Simulation summary

1. Ac₂NiMnO₆ [C2/m]: r²SCAN+U shifted to the HSE06 gap refractive index (589 nm, nearly ⊥ bc plane) 2.51, refractive index along the b axis at 589 nm 2.51, n(589 nm) at 3° from c 2.52
2. LiAcAsH [P4/nmm]: r²SCAN shifted to the HSE06 gap ordinary index no at 589 nm (E ⊥ c) 3.72, real part of the refractive index for E ∥ c at 589 nm 4.60
3. LiPbVCl6 [P312]: r²SCAN+U shifted to the HSE06 gap ordinary index no at 589 nm (E ⊥ c) 1.98, real part of the refractive index for E ∥ c at 589 nm 2.00
4. Rb₃Re₂OBr₁₀ [I4/mmm]: r²SCAN+rVV10 shifted to the HSE06 gap ordinary index no at 589 nm (E ⊥ c) 2.27, real part of the refractive index for E ∥ c at 589 nm 2.99
5. NaAuF₅ [P-1]: r²SCAN shifted to the HSE06 gap n(589 nm) at 45° from c 1.66, index of refraction at 589 nm along a principal axis tilted 34° from a 1.70, refractive index for 589 nm light polarised at an angle of 42° to the b-axis 1.76
6. CaYF₅ [C2/c]: r²SCAN shifted to the HSE06 gap index of refraction at 589 nm along a principal axis tilted 40° from a 1.51, refractive index along the b axis at 589 nm 1.54, n(589 nm) at 44° from c 1.54
7. RbCaBiCl₆ [P-31c]: r²SCAN+rVV10 shifted to the HSE06 gap ordinary index no at 589 nm (E ⊥ c) 1.82, real part of the refractive index for E ∥ c at 589 nm 1.79
8. CsAuPuSe₃ [Cmcm]: r²SCAN+rVV10 shifted to the HSE06 gap real part of the refractive index for E ∥ a at 589 nm 2.27, refractive index along the b axis at 589 nm 2.66, real part of the refractive index for E ∥ c at 589 nm 1.38
9. C₁₅H₁₈F₂O₄ [P2₁]: r²SCAN+rVV10 shifted to the HSE06 gap n(589 nm) at 43° from c 1.59, refractive index along the b axis at 589 nm 1.67, index of refraction at 589 nm along a principal axis tilted 20° from a 1.70
10. Sr₃FeTa₂O₉ [C2/m]: r²SCAN+U shifted to the HSE06 gap n(589 nm) at 40° from c 2.16, refractive index for 589 nm light polarised at an angle of 14° to the b-axis 2.19, index of refraction at 589 nm along a principal axis tilted 41° from a 2.23
11. Cs2PtP2 [Cmcm]: r²SCAN+rVV10 shifted to the HSE06 gap real part of the refractive index for E ∥ a at 589 nm 2.84, refractive index along the b axis at 589 nm 3.43, real part of the refractive index for E ∥ c at 589 nm 4.20
12. Na2MgHf2S6 [C2/m]: r²SCAN shifted to the HSE06 gap refractive index along c* at a wavelength of 589 nm 2.34, refractive index along the b axis at 589 nm 2.61, real part of the refractive index for E ∥ a at 589 nm 2.62
13. MgMn₃Te₄ [P-4m2]: r²SCAN+rVV10 shifted to the HSE06 gap ordinary index no at 589 nm (E ⊥ c) 2.63, real part of the refractive index for E ∥ c at 589 nm 2.59
14. CrSnF₄ [I4₁md]: r²SCAN+U shifted to the HSE06 gap ordinary index no at 589 nm (E ⊥ c) 1.76, real part of the refractive index for E ∥ c at 589 nm 1.81
15. Ti₂I₃Cl₃ [Pm]: r²SCAN+U+rVV10 shifted to the HSE06 gap index of refraction at 589 nm along a principal axis tilted 19° from a 2.12, n(589 nm) at 46° from c 2.37, refractive index along the b axis at 589 nm 2.48
16. Ba₂Cd(HPO₄)₂(H₂PO₄)₂ [P2₁/c]: r²SCAN shifted to the HSE06 gap refractive index along the b axis at 589 nm 1.62, index of refraction at 589 nm along a principal axis tilted 31° from a 1.63, n(589 nm) at 20° from c 1.66